Simulation summary

monoclinic HfO2, N interstitial, charge -1, at a 3-fold site of O, C1 symmetry, local vibrational mode: the only one, mainly a stretch of O-N / r²SCAN (remark: its lab check passed, but had no case like this; the structure may be metastable in r2SCAN) / change in harmonic vibrational frequency on ¹⁵N labelling of the ¹⁴N atom of the defect: -15.3 cm^-1 / harmonic wavenumber shift Δν for ¹⁸O-for-¹⁶O substitution at one oxygen atom 1.50 Å from the defect's nitrogen: -22.7 cm^-1
zinc-blende InP [F-43m], Fe on In's site, neutral, 5 unpaired electrons, 1e20 defects/cm³ / PBEsol (partly with r2SCAN force constants) + T-matrix and Boltzmann transport (remark: the same calculation in r2SCAN missed its lab check; leaves out scattering by the defect's spin or reorientation) / average defect scattering rate of 0.5 THz phonons from mass contrast alone: 0.015 ns⁻¹ / average defect scattering rate of 1 THz phonons from mass contrast alone: 0.32 ns⁻¹ / average defect scattering rate of 1.5 THz phonons from mass contrast alone: 2.9 ns⁻¹ / average defect scattering rate of 2 THz phonons from mass contrast alone: 20 ns⁻¹ / average defect scattering rate of 3 THz phonons from mass contrast alone: 45 ns⁻¹
low-density amorphous InGaZnO4 (4.75 g/cm³), O atom (bonded to 1 In and 2 Ga; 3.58 Å from the defect) at interstitial H (charge +1; as a hydroxyl; nearest metals Zn at 2.4 Å, Ga at 2.5 Å, Ga at 2.6 Å, In at 2.8 Å and In at 3.0 Å) / r²SCAN (remark: such values missed their lab check; a learned potential made the glass; includes a lasting rearrangement of the glass) / ¹⁷O quadrupole coupling C_Q (eQV_zz/h): -5.86 MHz / η (EFG): 0.89
Si(111):H (1 H per top Si) + 1.7 HCl/nm², recoil ejection of Cl from the surface, momentum imparted along the outward normal to Cl lying 0.26 Å below the uppermost atom and held to the surface by 1 Cl-Si bond, 1.15 nm² surface cell at 0 K / PBEsol on r2SCAN geometries (remark: the same calculation in r2SCAN missed its lab check on differences between elements' cohesive energies) / frozen-geometry removal energy E_rem of neutral Cl: 4.42 eV
4H-SiC, Si-site W, defects of charge +2 on quasi-cubic Si sites of the 4H lattice, mean over crystal directions, ignoring scattering by free carriers / PBEsol (partly with r2SCAN force constants) + T-matrix and Boltzmann transport (remark: the same calculation in r2SCAN missed its lab check on dopants that give free carriers; the defect's scattering is probably a little low; from a small supercell, whose images affect the defect strongly) / lattice thermal conductivity at 300 K for a defect concentration of 1 × 10¹⁷ cm⁻³: 416 W/m·K / κ_lat(300 K) at a defect concentration of 1×10¹⁸ cm⁻³: 370 W/m·K / phonon thermal conductivity at 300 K and a defect density of 1 × 10¹⁹ cm⁻³: 263 W/m·K / 300 K lattice thermal conductivity at a defect density of 1E20 cm-3: 118 W/m·K
CH3N(C)CHCH(O)N(CH)CH3(ads) → CH3N(C)CH(O)CHN(C)CH3(ads) + H(ads) on the Co(0001) surface / RPBE//rev-vdW-DF2 / activation energy (Ea) relative to the adsorbed reactant state: 0.26 eV
gas-phase dissociative electron attachment e⁻ + AlBr3(NCMe) → AlBr2(NCMe) + Br⁻, NCMe: acetonitrile / ωB97M-V//ωB97X-D3(BJ) (remark: not checked against measurements) / Eth (thermochemical, 0 K): 1.33 eV
shorted capacitor of wurtzite Al0.67Sc0.33N (0001) on Ti-ended TiN(111) and under Ru(0001), 8 cation planes thick, ordered alloy with zigzag chains of the rarer cation, rock-salt TiN and hcp Ru strained to fit the film, abrupt single-domain model, polarized away from the top interface / PBEsol with a finer k-mesh on r2SCAN+rVV10 geometries (remark: the same calculation in HSE06 missed its lab check; the bottom electrode is strained by up to 5.6%) / φBn at the interface where P points from the electrode into the film: 1.32 eV / n-type SBH (polarization into the interface): 1.44 eV / hole Schottky barrier height with polarization pointing away from the interface: 1.52 eV / Φp (P pointing toward the interface): 1.40 eV